{"formula": "In2NbVO8", "sg": "P2", "xc": "WC", "formation energy [eV per atom]": -2.22}